When a surface Zn atom (bonded to 3 O, and to O of the adsorbate; 1.2 Å below the adsorbate-free surface's top heavy atom) beside the adsorbed product of the step O-Sn(OMe)3* + H2O → O-Sn(OH)(OMe)2* + MeOH (earlier: Sn(OMe)4 monomer binds at O-H and loses OMe as MeOH) on hydroxylated wurtzite ZnO(0001) (5.6 bridging OH/nm²) (coverage 0.92 per nm²) is calculated with r2SCAN on r2SCAN+rVV10 geometries (remark: the slab has an unscreened polarization field; the product may have lower forms), the ground-state QTAIM charge of Zn is 1.30 e and the Bader charge of Zn with the core hole (hole charge included) is 1.88 e.